Compound  Symmetry  Case  Functional  Remark  Result
Zr₃SSe₅  No. 156  +2% (0001) biaxial strain, out-of-plane dimension fixed  mTASK  -  theoretical band gap 1.42 eV
Li₃O  No. 162  -  r2SCAN+SOC  -  density of states within about 0.2 eV of the Fermi level 0.103 states/eV per atom
CsLiCdTeSe  C2221  -  DFT-PBEsol  -  static dielectric constant 10.8
CuRuZrSc  No. 99  -  DFT-PBEsol  -  resistivity times mean free path, ρλ (in the basal plane) 9.312 10⁻¹⁶ Ω m²; resistivity times mean free path, ρλ (along c) 9.520 10⁻¹⁶ Ω m²; Poisson's ratio (Hill average) 0.322; longitudinal speed of sound in a polycrystal 5.229 km/s; transverse speed of sound in a polycrystal 2.681 km/s; elastic Debye temperature 350.1 K
NbTaSnO₆  No. 8  +0.5% isotropic strain within the (001) plane  DFT (LDA)  -  volume 14.0 Å³/atom
LiMgGaO3  Imm2  -  DFT (LDA)  -  electron effective mass 0.34 m_e
In2Ga2NAs3  Cm  -  DFT-PBEsol  -  bulk modulus 73 GPa
Pt6SnPb5  R32  -2.25% biaxial strain in the (0001) plane  DFT-r2SCAN  without LO-TO splitting  highest zone-center phonon 172 cm-1
Sn₂LiNaF₆  No. 146  -  HISS+SOC  doubtful  theoretical smallest direct gap 5.517 eV; hole mass (harmonic mean over directions) 2.503 m_e; shear modulus (Hill average) 5.91 GPa; Young's modulus (Hill average) 16.08 GPa; elastic constant C11 39.91 GPa; elastic constant C12 24.11 GPa
AuTi₄AsO₂  No. 187  -  DFT-PBEsol  -  resistivity at 300 K 82.6 μΩ cm
Bi3SbS4Br4  P1  +1.2% biaxial strain in the (100) plane  r2SCAN+D3(BJ)  without LO-TO splitting  highest zone-center phonon 322 cm-1
Ag2Cu2TiTe4  I-42m  +0.75% biaxial strain in the (001) plane  DFT-PBEsol  -  theoretical band gap 0.98 eV